First-principles data

| Crystal | Space group | Case | measured | Theory | Remark | Result |
|---|---|---|---|---|---|---|
| Hf4PdGe8 | Pmm2, #25 | P = 5 GPa | - | PET-OMat-S (machine-learned potential) | - | volume 17.3 Å³/atom |
| beta-platinic oxide | Pnnm, #58 | - | - | DFT (LDA) | doubtful: it includes the strain energy of another functional's geometry | energy relative to the rutile structure -41.90 meV/atom |
| ordered InP0.2As0.4Sb0.4 | R3m, #160 | -3% equibiaxial strain in (0001) | - | PET-OMat-S (machine-learned potential) | - | energy relative to the unstrained cell 16.16 meV/atom; mean in-plane stress, positive in tension -2.815 GPa |
| ReGe2 | I4/mmm, #139 | - | - | DFT (r2SCAN) | - | bulk modulus 186 GPa |
| Ni3Pt | Pm-3m | on the lattice of Ni3Fe | unstrained Ni3Pt (Cu3Au type (L1_2), ordered, Pm-3m): saturation moment per atom 0.38 μB (annealed, ordered; extrapolated to 0 K) | DFT (PBEsol) | doubtful | net moment 0.49 μB/atom |
| GST-124 (GeSb2Te4) | - | 2D sheet | - | DFT (PBEsol) | doubtful | ionization energy 4.54 eV |
| Sr4Cr2O7 | Cmce | - | - | DFT (r2SCAN) | - | largest spin moment on one atom 2.810 μB |
| WSSe | - | 2D sheet | - | PW91 | doubtful | ionization energy 5.84 eV |
| ordered Hf0.5Zr0.5O2 | P21/m, #11 | +1.2% equibiaxial strain in (010) | - | PET-OMat-S (machine-learned potential) | - | energy relative to the unstrained cell 2.537 meV/atom; mean in-plane stress, positive in tension 2.870 GPa |
| MnSnNP | P3m1, #156 | uniaxially strained by +0.5% along [1-100] | - | DFT (PBE) | - | density of states within about 0.2 eV of the Fermi level 0.497 states/eV per atom; mean Fermi velocity 3.201 10⁵ m/s; spin polarisation near the Fermi level -21.46 %; largest spin moment on one atom 2.486 μB |
| ordered Cd0.75Zn0.25S | Cm, #8 | uniaxially strained by +1.2% along [100] | - | optB88-vdW | - | calculated band gap 1.20 eV |
| ordered Ge0.5Si0.5S2 | I-4, #82 | uniaxially strained by +1.5% along [001] | - | PET-OMat-S (machine-learned potential) | - | lowest optical phonon at the zone centre (negative if imaginary) 96.03 cm⁻¹ |
| OsRuB4 | Pmm2, #25 | -1% equibiaxial strain in (001) | - | rev-vdW-DF2 | - | calculated band gap 0.00 eV |
| ordered Ba0.5Sr0.5ZrO3 | Fm-3m, #225 | shear strain of +1.12% between the [110] and [001] directions | - | DFT (PBEsol) | - | mean distance to the nearest neighbour 2.246 Å; shortest distance from O to its first shell of neighbours 2.076 Å; longest distance from O to its first shell of neighbours 2.076 Å |
| HfFe2InSb | I4mm, #107 | - | - | DFT (PBE) | - | net moment 0.00 μB/atom |
| WPCl | P-6m2 | at 0.5 GPa | - | PBE+D3(BJ) | - | volume 16.7 Å³/atom |
| cuprite red copper oxide | - | +0.75% equibiaxial strain in (001) | - | PET-OMat-S (machine-learned potential) | - | energy relative to the unstrained cell -0.149 meV/atom; mean in-plane stress, positive in tension -0.194 GPa |
| LaYTa2O8 | P2, #3 | shear strain of +3% between the [010] and [100] directions | - | HSE06@PBE | - | calculated band gap 5.86 eV |
| ordered Mg0.5Zn0.5Cl2 | P-4m2, #115 | uniaxially strained by +1% along [110] | - | r2SCAN+D3(BJ) | - | energy relative to the unstrained cell 0.112 meV/atom; uniaxial stress, positive in tension 0.155 GPa |
| moly disulfide (MoS2) | - | 2D sheet, under an in-plane biaxial strain of +1.2% | - | HSE06@PBE | - | calculated band gap 2.16 eV |
| TiCrC2 | R-3m | -1.6% biaxial strain in the (11-20) plane | - | DFT (PBEsol) | - | density of states within about 0.2 eV of the Fermi level 0.490 states/eV per atom; mean Fermi velocity 2.886 10⁵ m/s; energy relative to the unstrained cell 9.898 meV/atom; mean in-plane stress, positive in tension -11.00 GPa |
| Mn3TeO6 | R-3 | - | - | LAK | not the ground state | largest spin moment on one atom 4.536 μB |
| CoRu2 | Fm-3m | - | - | optB88-vdW | - | net moment 0.47 μB/atom |
| In3Al3PSb5 | Pm | - | - | DFT (PBEsol) | - | mean distance from the P site to its 4 nearest neighbours 2.510 Å |
| MgSiNi3 | Pm-3m | - | - | DFT (PBE) | - | volume 15.2 Å³/atom |
| ordered GeSe0.5Te0.5 | P21/m, #11 | - | - | r2SCAN+rVV10 | - | calculated band gap 0.33 eV |
| ordered Sc0.25Ga0.25Al0.5N | P3m1, #156 | -1.5% equibiaxial strain in (0001) | - | DFT (PBEsol) | - | mean electron mass 1.04 m_e |
| SnGeTe2 | Pmn21 | - | - | DFT (PBE) | doubtful: it includes the strain energy of another functional's geometry | energy of formation -0.15 eV/atom |
| tetragonal lead(II) titanate | P4mm, #99 | uniaxially strained by +0.8% along [001] | - | GW (G0W0 from PBE) | - | calculated smallest direct gap 4.512 eV |
| MgZnO2 | P-4m2 | - | Mg0.5Zn0.5O (alloy): band gap 4.5 eV (film) | DFT (r2SCAN) | - | calculated band gap 2.51 eV |
| ordered Hf0.5Zr0.5SiO4 | Cm, #8 | - | - | DFT (PBEsol) | - | lowest optical phonon at the zone centre (negative if imaginary) 114.2 cm⁻¹; mean electronic relative permittivity 3.846; long-wavelength refractive index (mean over directions) 1.961 |
| ordered MgS0.4Se0.6 | I-4m2, #119 | - | - | DFT (PBE) | - | density 2.771 g/cm³; mean distance to the nearest neighbour 2.526 Å; lattice constant a 4.157 Å; lattice constant c 29.31 Å; mean distance from the Mg site to its 4 nearest neighbours 2.544 Å |